DFT results

| Compound | Symmetry | Theory | Remark | Excess enthalpy over a mechanical mixture of Fm-3m AlN and Fm-3m AlP [meV/atom] |
|---|---|---|---|---|
| Al4PN3 | Pm-3m | RPA@r2SCAN | doubtful: the cell and its end members may not have kept one structure | 567.0 |